bare C54-TiSi2(001), reaction Ru(tmm)(CO)3 → Ru(tmm)(CO)2* + CO* (with further changes of bonds; Ru(tmm)(CO)3 = tricarbonyl(trimethylenemethane)ruthenium), 1.57 nm² cell
functional: r2SCAN+rVV10
remark: other bonds change too; the slab has a lower form
d_TS(Ru–C) of the bond cleaved in the reaction: 2.30 Å
minimum possible magnitude of the transition state's imaginary frequency: 131 cm-1

(2×1)-reconstructed Si0.5Ge0.5(100) with each dimer atom capped by one H, reaction Ru(tmm)(CO)3 → Ru(tmm)(CO)2* + CO (Ru(tmm)(CO)3 = tricarbonyl(trimethylenemethane)ruthenium), 1.22 nm² cell
functional: r2SCAN+rVV10
remark: one random arrangement of the alloy
d_TS(Ru–C) of the bond cleaved in the reaction: 2.71 Å
minimum possible magnitude of the transition state's imaginary frequency: 126 cm-1

bare Mo(110), reaction Ru(chd)(CO)3 → Ru(chd)(CO)2* + CO* (Ru(chd)(CO)3 = tricarbonyl(1,3-cyclohexadiene)ruthenium), 1.12 nm² cell
functional: r2SCAN+rVV10
d_TS(Ru–C) of the bond cleaved in the reaction: 2.80 Å
minimum possible magnitude of the transition state's imaginary frequency: 30 cm-1